DFT results

CdS [F-43m], (110) surface, 18.7 Å slab, relaxed in the 1×1 cell, cut between atomic planes 2.08 Å apart, with Cd and S outermost on both sides by r2SCAN (remark: may be a surface state) -> E_vac − E_HOMO 6.25 eV
orthorhombic iridium monosilicide [Pnma, No. 62], tin substitutional on iridium by PBEsol on r2SCAN geometries (remark: not checked against measurements) -> dissolution energy of Sn with elemental bulk Sn and Ir as reference states 2.32 eV
intermediate of the gas-phase ligand exchange PtH(CH3)(cod) + AlH3 → PtH2(cod) + AlH2(CH3), singlet, with both the old and the new bonds; cod: 1,5-cyclooctadiene by ωB97M-V//ωB97X-D3(BJ) (remark: not checked against measurements) -> enthalpy at 298 K with respect to the infinitely separated reactants -98.1 kJ mol⁻¹
ZrO₂ in space group Pca2₁ (No. 29), in-plane lattice fixed to the polar phase's (011) plane at 0% biaxial strain, most stable orientation of this phase by r2SCAN (remark: not checked against measurements) -> film energy relative to the polar orthorhombic phase (Pca2_1) film 0.0 meV per formula unit
amorphous phase of In-Ga-Zn-O with 5:1:6 cation stoichiometry, O atom (bonded to 3 In at 2.07 to 2.08 Å), melt-quench model no. 5, without defects by HSE06 on r2SCAN geometries (remark: such values missed their lab check; a learned potential made the glass) -> ¹⁷O NMR quadrupolar coupling parameter C_Q 5.10 MHz
4H-SiC(0001)–H (one H per topmost Si) after Br substitution at 12.2 sites per nm², removal of one surface atom as SiBr4(g), 0.98 nm^2 surface supercell by RPBE//r2SCAN+rVV10 (remark: not checked against measurements; a rebuilt layer, which a real surface needn't reach; an upper bound; on the hexagonally stacked one of this polytype's two terraces) -> removal energy of the most easily removed site found, with surface species providing any ligands -4.24 eV
ligand-exchange pathway from RhH₂F₄ + AlH₃ to RhH₃F₃ + AlH₂F in the gas phase by ωB97X-D3(BJ) -> r(Al–F) for the bond formed in the second product 1.66 Å, MBO of the newly formed Al–F bond in product 2 1.08, Hirshfeld charge at the Al center of the second product 0.61 e
carbon adatom on Si-terminated MoSi₂(112) (tetragonal) bearing 9.7 preadsorbed CO groups per square nanometre, cell cross-section 1.24 nm^2 by rev-vdW-DF2 (remark: the surface itself rearranges; an adsorbed state may be short-lived; the layer has a lower arrangement that the search missed; may include a further rebuilding of the surface) -> smallest bond length between C of the adsorbate and Si of the surface 1.80 Å
Si/Ti-terminated TiSi(210) with one Ti atom 5.1 Å below the surface replaced by Pd, axes b < c < a by r2SCAN+rVV10 on rescaled rev-vdW-DF2 geometries (remark: the same calculation in rev-vdW-DF2 missed its lab check on pure metals) -> E_f(Pd_Ti) with respect to solid Pd and Ti 1.92 eV
amorphous In2O3, In atom (with a share of the trapped electrons; neighbours O at 2.15, 2.18, 2.19 and 2.32 Å; nearest metal In at 2.88 Å; 2.01 Å from the defect) at an O vacancy (charge 0; the missing O was bonded to 3 In; nearest metals In at 1.8 Å, In at 2.0 Å, In at 2.6 Å, In at 3.5 Å and In at 3.8 Å) by HSE06 on r2SCAN geometries (remark: such values missed their lab check, which had only other elements; a learned potential made the glass; the structure isn't a minimum in HSE06; the sign means little, as η is near 1) -> ¹¹⁵In nuclear quadrupole coupling constant (C_Q) 243 MHz, EFG tensor asymmetry 0.93
third transition state in the aqueous cleavage of the Si-O bond of Si-OH at a corner of the cage Si4O6, whose other corners bear H (a cluster model of SiO2) by OH⁻, 3 further explicit waters, etchant at 1 mol/L, associative path; at this point: Si-O breaks by ωB97M-V/SMD//B3LYP-D4 -> Si–O(leaving group) Wiberg bond index 0.14, intrinsic atomic orbital (IAO) charge on the Si center 1.82 e, IAO atomic charge on the departing O atom -0.76 e
baddeleyite-type hafnium oxide, osmium substitutional on hafnium, charge 0, spin 1, about C1 symmetry, nucleus: Hf with 7 O at 2.04 to 2.29 Å, 3.35 Å from the atom with the most spin, mean of 2 alike by DD-PBE0 on HSE06 geometries (remark: hardly checked against measurements for such a metal; the isotropic part lacks core polarization) -> ¹⁷⁷Hf isotropic hyperfine parameter a_iso 8.37 MHz, axial part (A∥ − A_iso)/2 of the ¹⁷⁷Hf hyperfine tensor 0.47 MHz
H-terminated Si(100)-(2×1) (one H per dimer atom) after addition of 2.5 HF per nm², recoil ejection of H from the surface, H bonded to 1 surface Si atom and 0.31 Å lower than the highest atom, initial velocity along the outward normal, 1.18 nm² supercell, T = 0 K by r2SCAN molecular dynamics (remark: this method missed its lab check on differences between elements' cohesive energies; from the kinematics of one elastic head-on hit from behind, so not a sputtering threshold) -> kinematic minimum of the He ion energy for producing the threshold recoil 5.62 eV, kinematic minimum of the Ne ion energy for producing the threshold recoil 19.9 eV, kinematic minimum of the Ar ion energy for producing the threshold recoil 37.6 eV, kinematic minimum of the Kr ion energy for producing the threshold recoil 76.9 eV, kinematic minimum of the Xe ion energy for producing the threshold recoil 119 eV, electron energy Ee required to produce the threshold recoil in a head-on elastic collision 1.66 keV
α-cristobalite SiO2(101) with 4.9 single silanols per nm², reaction O-H* + Ti(NEtMe)4 → O-Ti(NEtMe)3* + HNEtMe (first ligand exchange), 1.63 nm² cell by HSE06-D3(BJ)//r2SCAN+rVV10 (remark: the saddle covers only a later part of the step) -> calculated thin-slab Eg at the TS including surface states 4.43 eV
cubic yttrium oxide, aluminum substitutional on yttrium, charge +2, spin 1, on the Y site with 6 O at a mean 2.28 Å, about C2 symmetry, nucleus: Y with 6 O at 2.22 to 2.48 Å, 2.34 Å from the atom with the most spin, mean of 2 alike by HSE06 (remark: the isotropic part lacks core polarization) -> smallest-magnitude principal value of the ⁸⁹Y hyperfine tensor 2.58 MHz, intermediate-magnitude principal value of the ⁸⁹Y hyperfine tensor 2.63 MHz, ⁸⁹Y principal hyperfine coupling constant (largest in magnitude) 2.92 MHz
(011̄2) facet of InF₃, reaction In* + 3 F* + 2 Htfac(g) → In vacancy + InF(tfac)2(g) + 2 HF(g) (tfac = trifluoroacetylacetonate) at a top In atom (originally bonded to 6 F), 1.17 nm^2 surface supercell by ωB97M-V//r2SCAN+rVV10 (remark: r2SCAN+rVV10 missed its lab check on which materials etch) -> overall reaction energy per removed atom 3.49 eV
ordered Hf₀.₅Zr₀.₅O₂ [Pc, No. 7], defect pair of a tungsten substitutional on hafnium and an yttrium substitutional on hafnium, polar orthorhombic phase, Hf and Zr in alternate (001) planes, charge 0, spin 1/2, about C1 symmetry, nucleus: O with 1 W at 2.07 Å, 2 Zr at 2.17 to 2.33 Å and 1 Hf at 2.29 Å, 2.07 Å from the atom with the most spin by r2SCAN on HSE06 geometries (remark: in a test radical the isotropic part was over 25% off the all-electron value) -> isotropic part of the ¹⁷O hyperfine tensor -3.41 MHz, anisotropic part b of the ¹⁷O hyperfine interaction (A∥ = a_iso + 2b) -4.76 MHz
cubic rhodium [Fm3̄m, No. 225], step along [001] on the (110) surface, no reconstruction, monolayer-high by LDA on rescaled PBEsol geometries (remark: the same calculation in r2SCAN+rVV10 missed its lab check; not converged with the slab's thickness or the k-mesh; sensitive to numerical error, as the lowest step costs so little) -> step energy ratio β/β_[11̄0] (per unit length) 304.81
a shorted capacitor of wurtzite AlN (0001) between W(110) electrodes, 8 cation planes thick, bcc W strained to fit the film, abrupt single-domain model, polarized from bottom to top, with one N vacancy in the outermost layer at the top interface, one per 42 Å², neutral cell, planes counted from the interface that the polarization points away from by r2SCAN+rVV10 (remark: not checked against measurements) -> local band energy relative to EF in cation plane 1, with the defect minus without -0.01 eV, local band energy relative to EF in cation plane 2, with the defect minus without -0.05 eV, local band energy relative to EF in cation plane 3, with the defect minus without -0.10 eV, local band energy relative to EF in cation plane 4, with the defect minus without -0.14 eV, local band energy relative to EF in cation plane 5, with the defect minus without -0.18 eV, local band energy relative to EF in cation plane 6, with the defect minus without -0.23 eV
hydroxyl-terminated hexagonal La₂O₃(0001) with a surface OH density of 10.0 nm⁻², Al atom (in AlCl2; bonded to 2 Cl, and to 2 O of the surface) of the adsorbed product of the step O-H* + AlCl3 → O-AlCl2* + HCl, surface coverage 0.83 nm⁻² by r2SCAN ΔSCF on r2SCAN+rVV10 geometries (remark: not checked against measurements; one of several forms of this termination; the surface is metastable, as it has a lower form; the product may have lower forms; a little less sure, as it converged slowly) -> Al 2p3/2 CLS relative to Al coordinated to 3 Cl in an isolated AlCl₃ molecule -4.78 eV, final-state component ΔE_final of the Al 2p3/2 shift from Al bonded to 3 Cl in AlCl₃ gas -1.14 eV
SiO₂/4H-SiC (polar faces), C atom (bonded to 1 C at 1.57 Å and 3 Si at 1.92 to 1.94 Å; 1.7 Å from the defect's centre; 5.9 Å into the 4H-SiC from the interface at the C face (000-1) of 4H-SiC) at a Si vacancy (charge +1; spin moment 1 μB; 6.4 Å into the 4H-SiC from the interface at the C face (000-1) of 4H-SiC) in a stack by PBEsol ΔSCF on HSE06 geometries (remark: atoms' shifts narrowly missed their lab check; one small model of the interface; atoms move off their sites) -> C 1s ΔBE (initial-state part, ref. mean BE inside 4H-SiC without the defect) 1.15 eV, final-state term of ΔBE(C 1s) vs. avg. BE inside defect-free 4H-SiC -0.09 eV
β-gallium oxide [C2/m, No. 12], vanadium substitutional on gallium, at the Ga site with 6 O neighbors (average distance 2.00 Å), spin moment 1 μB in the +1 charge state and 2 μB in the 0 charge state by DD-r2SCAN (remark: such barriers missed their lab check, and real ones can be far lower) -> classical thermal barrier for electron capture from the 1D configuration-coordinate model, starting charge state +1 0.70 eV, electron capture barrier from Marcus theory (initial charge state +1) 0.73 eV
polar orthorhombic (Pca21) Hf0.5Zr0.5O2 with Sr on 3.12% of the cation sites and compensating vacancies on 1.56% of the O sites, clamped to the polar phase's (001) plane at -1% biaxial strain, in its own lowest orientation, one quasi-random Zr16Hf15SrO63 cell by r2SCAN (remark: not checked against measurements) -> film energy relative to the polar orthorhombic phase (Pca2_1) film 0.0 meV per formula unit
Hf₀.₅Zr₀.₅O₂, tetragonal, S.G. P42/nmc, cation sites 3.12% Ca and 6.25% Ta, unstressed, disorder represented by a single Zr₁₅Hf₁₄Ta₂CaO₆₄ quasirandom cell by LDA (remark: not checked against measurements; the tetragonal cell is distorted, and is tetragonal only on average) -> calculated energy band gap (counting any defect levels) 3.67 eV